r²SCAN on r²SCAN+rVV10 geometries run on α-cristobalite SiO2(101) surface with 4.9 single silanol groups per nm², C atom (bonded to H and 3 C; one of 3 alike) of intact adsorbed La(iPrCp)3, coverage 0.61 × 10¹⁴ cm⁻² finished: Bader charge of C (ground state) = 0.07 e, Bader charge of C (with the core hole, counting its charge) = -1.07 e, adsorbate's gain of Bader electrons with the core hole (which overstates the charge transfer) = 0.06, range of the initial-state C 1s shifts over the like atoms (highest less lowest) = 0.34 eV